Calculated properties

At the r²SCAN+rVV10 with HSE06 band edges level, a missing As atom (V<sub>As</sub>) in As<sub>2</sub>SeS<sub>2</sub> (#14) (Wyckoff 4e, fractional coordinates (0.29, 0.67, 0.98), defect formation energy minimized over allowed chemical potentials) shows an energy of formation for net charge -3 with the electron chemical potential at the VBM of 5.32 eV. At the r²SCAN+rVV10 level, InSe<sub>2</sub>H (#7) shows an energy above the ground-state hull of 4 meV/atom, an energy of cohesion of 3.02 eV per atom and a crystal density of 4.68 g cm⁻³.